First-principles data

| Crystal | Space group | System | Method | N(E) within ~0.2 eV of EF [states/eV per atom] | Mean Fermi velocity ⟨vF⟩ [10⁵ m/s] |
|---|---|---|---|---|---|
| MgCuPd2 | P4/mmm | on the lattice of MgPtPd2 | rSCAN | 0.388 | 6.967 |